Computed values

Formula  Symmetry  Theory  Result
tetragonal Tb2O2Te  I4/mmm  PBEsol  highest spin magnetic moment among all atomic sites 5.776 Bohr magnetons
rhombohedral PbVO2  R-3m  r²SCAN  DOS within ~0.2 eV of EF 0.513 states/eV per atom; average electron speed at the Fermi level 3.011 10⁵ m/s; spin polarisation near the Fermi level 85.73 %; highest spin magnetic moment among all atomic sites 1.581 Bohr magnetons